DFT results

We ran MACE-MPA-0 (machine-learned potential) on Pt substituting for Au in Au2Cu3 (P4/m) (1 in 12) and found that its substitutional energy is -0.32 eV.
When a selenium atom occupying a phosphorus lattice site (Se_P) in Pa3P4 (I-43d) (1/16 substitution) is calculated with r²SCAN, the substitutional energy is -0.18 eV.
When a tin atom occupying a gallium lattice site (Sn_Ga) (next to 8 Ga and 4 Hf) in ordered Hf0.5Zr0.5Ga3 (P4/mmm) (1/24 substitution) is calculated with HSE06 (remark: doubtful), the substitutional energy is 1.12 eV.
When a lead atom occupying a tantalum lattice site (Pb_Ta) in Ba2LaTaO6 (R-3) (1/4 substitution) is calculated with PET-OMat-S (machine-learned potential), the substitutional energy is 8.42 eV.